DFT results

gaseous SiF4(PMe3), name: tetrafluoro(trimethylphosphine)silicon by B2GP-PLYP-D3(BJ)//ωB97X-D3(BJ) (remark: not checked against measurements; the ion is at best metastable; a dipole-bound anion wouldn't show in this basis) -> adiabatic electron affinity (AEA) with the anion as a loose complex of fragments -0.33 eV
gaseous TeOBr, name: bromooxotellurium by CCSD(T)//ωB97X-D3(BJ) (remark: not checked against measurements; a ground state's spin is unsure) -> electron affinity (adiabatic) 2.31 eV, VDE of the anion 2.36 eV
gaseous Si(iBu)F3, name: trifluoro(isobutyl)silane by ωB97M-V//ωB97X-D3(BJ) (remark: the ion is at best metastable; a dipole-bound anion wouldn't show in this basis) -> electron affinity (adiabatic) -0.86 eV
gaseous SiCl(SMe), name: chloro(methanethiolato)silicon by ωB97M-V//ωB97X-D3(BJ) (remark: not checked against measurements) -> electron affinity (adiabatic) 0.81 eV
gaseous ZrF4(NH3), name: amminetetrafluorozirconium by B2GP-PLYP-D3(BJ)//ωB97X-D3(BJ) (remark: not checked against measurements; the ion is at best metastable; a dipole-bound anion wouldn't show in this basis) -> electron affinity (adiabatic) -0.09 eV
gaseous SeH, name: selenium monohydride by r2SCAN-D4//ωB97X-D3(BJ) (remark: this method's mean absolute error is over its lab check's limit) -> electron affinity (adiabatic) 2.12 eV
gaseous SiH3(NCO), name: (isocyanato)silane by ωB97M-V//ωB97X-D3(BJ) (remark: not checked against measurements; the ion is at best metastable) -> electron affinity (adiabatic) -0.39 eV, VDE of the anion 1.37 eV
gaseous CF3SO3H, name: trifluoromethanesulfonic acid by PBE0-D3(BJ)//ωB97X-D3(BJ) (remark: not checked against measurements) -> adiabatic electron affinity (AEA) with the anion as a loose complex of fragments 1.80 eV, anion vertical detachment energy (anion consists of loosely bound fragments) 5.26 eV
gaseous HfI, name: hafnium monoiodide by ωB97M-V//ωB97X-D3(BJ) (remark: not checked against measurements) -> electron affinity (adiabatic) 0.81 eV
gaseous CoH(chd), name: (1,3-cyclohexadiene)hydridocobalt by PBE0-D3(BJ)//ωB97X-D3(BJ) (remark: not checked against measurements; a ground state's spin is unsure) -> electron affinity (adiabatic) 0.58 eV, VDE of the anion 1.15 eV
gaseous Co(O)H2, name: dihydridooxocobalt by CCSD(T)//ωB97X-D3(BJ) (remark: not checked against measurements; spin-contaminated; a species has a lower, rearranged form; a ground state's spin is unsure; the neutral has a lower form) -> electron affinity (adiabatic) 2.38 eV
gaseous P(SiH3)3, name: tris(silyl)phosphine by r2SCAN-D4//ωB97X-D3(BJ) (remark: not checked against measurements; the ion is at best metastable) -> electron affinity (adiabatic) 0.11 eV, VDE of the anion 1.60 eV
gaseous SnMe3(CH2Ph), name: (benzyl)trimethyltin by PBE0-D3(BJ)//ωB97X-D3(BJ) (remark: not checked against measurements; the ion is at best metastable) -> electron affinity (adiabatic) -0.32 eV, VDE of the anion 0.82 eV
gaseous CF2ICFI by ωB97M-V//ωB97X-D3(BJ) (remark: not checked against measurements) -> adiabatic electron affinity (AEA) with the anion as a loose complex of fragments 3.29 eV
gaseous CH3CH2CHC(O)OH by ωB97M-V//ωB97X-D3(BJ) (remark: not checked against measurements) -> electron affinity (adiabatic) 1.57 eV
gaseous FeH2(CO), name: carbonyldihydridoiron by CCSD(T)//ωB97X-D3(BJ) (remark: not checked against measurements; a ground state's spin is unsure; spin-contaminated) -> electron affinity (adiabatic) 1.79 eV